{"formula": "Zn2SnSiAs4", "sg": "I-4, No. 82", "xc": "DFT-LDA", "E_form [eV per atom]": -0.16}
{"formula": "RuPt2", "sg": "I4/mmm, No. 139", "xc": "PET-OMAD-S (machine-learned potential)", "E_form [eV per atom]": 0.18}
{"formula": "KNaLi2Be4P4", "sg": "C2/m, No. 12", "xc": "hybrid DFT (HSE06)", "E_form [eV per atom]": -0.56}
{"formula": "W2Ru3Pt3", "sg": "P-6m2", "xc": "hybrid DFT (HSE06)", "E_form [eV per atom]": -0.21}